formula	symmetry	theory	computed least direct gap with spin-orbit coupling [eV]
K₄HgF₆	No. 167	r2SCAN	3.75